Simulation summary

Calculations on HfO2 in the tetragonal P42/nmc structure with Lu replacing 6.25% of the cations, charge-balanced by vacancies on 1.56% of the O sites (cell and ions relaxed to zero stress, single Hf30Lu2O63 SQS cell) with DFT (LDA) (remark: not checked against measurements) yield a shortest edge of the pseudocubic cell of 5.014 Å, a middle edge of the pseudocubic cell of 5.020 Å and a longest edge of the pseudocubic cell of 5.080 Å.
Calculations on an interstitial Ni atom in GeAsSe (space group Pnna) (atoms exchanged with reservoirs of the pure elements) with DFT-HSE06 (remark: a lower state may be missing; a hybrid suits this metal reservoir poorly; not checked against measurements) yield a formation energy with Fermi level in mid gap of 0.32 eV, a most stable charge with Fermi level in mid gap of 1 e, a formation energy with Fermi level at valence band top (charge +2) of -1.03 eV, a formation energy with Fermi level at valence band top (charge +1) of -0.83 eV and a formation energy with Fermi level at valence band top (charge 0) of 0.65 eV.
Calculations on the reaction Ge-O + H2 → Ge-H + H-O of one molecule with one Ge-O bond in GeO2 with an amorphous structure (at a typical Ge–O–Ge linkage of 126°, breaking bond 1.74 Å, target Ge bonded to 4 O, leaving O to 2 Ge) with rev-vdW-DF2 on r²SCAN+rVV10 geometries (remark: barely checked against measurements; a learned potential made the glass; probably about 0.2 eV too low, to judge by coupled cluster on molecules; reducing the cations instead may be far more favourable) yield a transition-state energy (relative to the free gas and the empty glass) of 2.02 eV and an activation barrier (from the molecule's lowest state beside the bond) of 2.08 eV.
With LAK on r²SCAN geometries, we obtain for a Ga atom (bonded to 4 O; 2.46 Å from the defect) at interstitial H (charge +1; as a hydroxyl; nearest metals Zn at 2.3 Å, Ga at 2.5 Å, Zn at 2.6 Å, Ga at 2.7 Å and Zn at 3.4 Å) in amorphous InGaZnO4 (remark: such values missed their lab check; a learned potential made the glass) a quadrupole coupling C_Q of ⁷¹Ga of 11.6 MHz.
With PBEsol ΔSCF on r²SCAN+rVV10 geometries, we obtain for a Cl atom (in Cl3Sn; bonded to Sn; one of 3 alike) of reacted SnCl4 (split into Cl3Sn (on Si) and Cl (on Si)) on H/Si(100)-(2×1) (1 ML, one H per dimer atom) (at a coverage of 0.85/nm²) (remark: not checked against measurements; other products may be lower) a core-level Cl 2p3/2 binding-energy shift (relative to Cl bonded to Sn in gaseous SnCl4) of -2.94 eV.
With HSE06-D3(BJ)//r²SCAN+rVV10, we obtain for the reaction N-MoF5* + NH3 + NH3 → N-MoF4(NH2)* + NH3·HF (co-reactant's ligand exchange; following N-H* + MoF6 → N-MoF5* + HF; the grafted Mo is bonded to one N of the surface; one surface proton has also moved) on β-Si3N4(0001) with 6.0 NH2 and 6.0 NH per nm² (1.50 nm² cell) (remark: r2SCAN+rVV10 missed its lab check on barriers; the relay never takes the proton) an activation barrier (from the adsorbed state) of 0.74 eV, a transition-state energy (relative to the separated reactants) of -0.19 eV and a reverse barrier (from an intermediate) of 0.47 eV.
With DFT-HSE06, we obtain for a Tc atom occupying a Hf lattice site in monoclinic hafnia (spin magnetic moments of 0 and 1 μB in charge states +3 and +2, respectively) (remark: such energies were too low in their lab check) a vertical emission energy if radiative (electron capture at charge +3) of 4.38 eV.
With r²SCAN+rVV10//rev-vdW-DF2, we obtain for the surface reaction cyclo[C(CHCH3)CCHCHCH]* → cyclo[C(CHCH3)CCCHCH]* + H* over the Si-terminated (111) plane of NiSi2 (remark: the same calculation in rev-vdW-DF2 missed its lab check) an activation barrier from the adsorbed reactant of 1.55 eV.
With RPBE, we obtain for Si on Ag's site next to a vacancy of Ag in Ag (space group Fm-3m) (in the lowest form on its migration path) (remark: a rival form or path lies close; the same calculation in PBEsol missed its lab check) a relaxation volume of -8.7 Å³.
Calculations on an O atom (bonded to C, and to Rh of the surface) of intact adsorbed acetic acid on bare Rh(111) (coverage 1.01 per nm²) with PBEsol ΔSCF on r²SCAN+rVV10 geometries yield a core-level O 1s binding energy (from the Fermi level, calibrated to one measured line) of 532.13 eV.
With transition-state theory on optB88-vdW//r²SCAN+rVV10, we obtain for H2 adsorbed on a full inhibitor layer of acetic acid (bound by AcOH + OH* → C2H3O2* + H2O; 3.4 per nm²) on amorphous SiO2 with 4.1 OH per nm² (1.45 nm² cell, gas at 10 Pa) (remark: r2SCAN+rVV10 missed its lab check on layers' densities and losses; one patch of a glass that a learned potential made; the slab has a lower form) a log10 of the equilibrium fractional coverage by the intact molecule, ignoring reactions (250 °C) of -7.0.
With RPBE//r²SCAN+rVV10, we obtain for initially bare InP(110), after adsorbing 16.3 Cl per nm² (1.47 nm² cell) (remark: a rebuilt layer, which a real surface needn't reach; r2SCAN+rVV10 missed its lab check on level shifts) a shift of the vacuum level from the unmodified surface (against the potential deep in the slab) of 1.44 eV.
With B2GP-PLYP-D3(BJ)//ωB97X-D3(BJ), we obtain for the Cl⁻ + PO⁺ ion-pair channel of gas-phase POCl under electron impact (remark: not checked against measurements) a thermochemical threshold energy at 0 K of 8.53 eV.
With transition-state theory on PBE0-D3(BJ), we obtain for the gas-phase reaction LaI3 + H2O → LaI2(OH) + HI (remark: not checked against measurements; the saddle lies below the separated products; the reactants first form a complex; the barrier from the reactants' complex may be much higher) a log10 of the rate per molecule in s⁻¹ under 100 Pa of the co-reactant (200 °C) of 3.6, a log10 of the rate per molecule in s⁻¹ under 100 Pa of the co-reactant (300 °C) of 3.8 and a log10 of the rate per molecule in s⁻¹ under 100 Pa of the co-reactant (400 °C) of 3.9.
Calculations on the initial uptake of tetrakis(dimethylamido)hafnium after the inhibitor aniline (100 Pa; a full layer wherever it stays) on bare W(110) vs. methylated amorphous SiO2 standing in for SiOCH, σ(Si-CH3) = 2.8 nm⁻², σ(OH) = 1.4 nm⁻² (partial pressure of the precursor: 10 Pa) with transition-state theory on optB88-vdW//r²SCAN+rVV10 (no better than guessing on published processes) (remark: r2SCAN+rVV10 missed its lab check on sticking probabilities; first steps on ideal surfaces, not a film's selectivity; one patch of a glass that a learned potential made; the slab may have a lower form; this approach missed its lab check on selectivity; uptake on SiOCH is rough; uptake on W(110) is rough) yield a log10 of the uptake rate on W(110) over that on SiOCH (150 °C) of -4.1, a log10 of the uptake rate on W(110) over that on SiOCH (250 °C) of -5.4 and a log10 of the uptake rate on W(110) over that on SiOCH (350 °C) of -6.2.
With ωB97M-V//ωB97X-D3(BJ), we obtain for the product complex of the gas-phase protolysis Cu(acac)2 + HCl → Cu(acac)Cl + Hacac (doublet; Hacac: acetylacetone (enol), acac: acetylacetonate) (remark: not checked against measurements) an enthalpy at 298 K relative to the separated reactants of -36.3 kJ/mol.
Calculations on Ca2Pd2In (space group C2/c) (r2SCAN structure, axes b < c < a) with DFT-r2SCAN yield a mean Fermi velocity of 5.80 ×10⁵ m/s.
With optB88-vdW//rev-vdW-DF2, we obtain for the reaction Ti(N(CH3)2)2* → Ti(N(CH3)2)* + N(CH3)2* on Si/Ti-terminated C54-TiSi2(131) (axes a < b < c) (remark: the same calculation in rev-vdW-DF2 missed its lab check) an activation barrier from the adsorbed reactant of 1.66 eV.
With r²SCAN+rVV10 on rescaled r²SCAN geometries, we obtain for Br hopping between interstitial positions in ruthenium metal (space group P63/mmc) (remark: not checked against measurements; the small cell strains the interstitial, raising its energy; the small cell strains the saddle, raising its energy) a migration barrier for diffusion in three dimensions (without zero-point energy) of 0.98 eV and a migration barrier for diffusion in three dimensions (with zero-point energy from r2SCAN) of 0.95 eV.
Calculations on AlMe2(OiPr) adsorbed on bare bixbyite Y2O3(111) (molecularly adsorbed at 0.52 per nm²) with r²SCAN+rVV10 (remark: not checked against measurements; counts from the monomer, though the vapour can be largely dimers) yield an adsorption energy (negative if bound) of -3.78 eV.
Calculations on an O atom (bonded to 1 In and 2 Ga; 2.62 Å from the defect) at interstitial H (charge +1; as a hydroxyl; nearest metals Ga at 2.3 Å, Ga at 2.5 Å, Ga at 2.5 Å, In at 2.6 Å and Zn at 3.0 Å) in amorphous indium gallium zinc oxide with an atomic ratio of In:Ga:Zn = 2:2:1 with DFT-r2SCAN (remark: not checked against measurements; a learned potential made the glass; without the cell's charged background, about 0.2 eV higher per unit of positive charge; with the core hole its sign may differ) yield an initial-state O 1s binding-energy shift (relative to its element's mean in the defect-free film) of -0.21 eV and an initial-state O 1s binding-energy shift (relative to the same atom without the defect) of 0.16 eV.
Calculations on an interstitial C atom in zinc(II) oxide (at the energy minimum of the migration path) with DFT-PBEsol (remark: a rival form or path lies close; not checked against measurements) yield a relaxation volume (charge +4, Fermi level at the valence band top) of 39.2 Å³ and a relaxation volume (charge +4, Fermi level at the conduction band bottom) of 45.5 Å³.
Calculations on a Ga atom (bonded to 5 O; 2.33 Å from the defect) at interstitial H (charge -1; as a hydroxyl; nearest metals Ga at 2.3 Å, Ga at 2.6 Å, Ga at 2.7 Å, In at 2.8 Å and Ga at 3.1 Å) in amorphous InGaO_x (In/Ga = 1/2) with DFT-r2SCAN (remark: such values missed their lab check; a learned potential made the glass; metals trap two of the electrons, and in HSE06 such forms are almost never as stable as charge +1; includes a lasting rearrangement of the glass) yield a quadrupole coupling C_Q of ⁷¹Ga of 26.2 MHz and a field-gradient asymmetry η of 0.67.
Calculations on an interstitial N atom in magnesium aluminum oxide spinel (space group Fd-3m) with DFT-r2SCAN yield a Bader charge of the N atom (defect charge +3) of 0.35 e, a Bader charge of the N atom (defect charge +1) of -0.36 e, a Bader charge of the N atom (defect charge 0) of -0.89 e, a Bader charge of the N atom (defect charge -1) of -1.43 e and a Bader charge of the N atom (defect charge -3) of -2.44 e.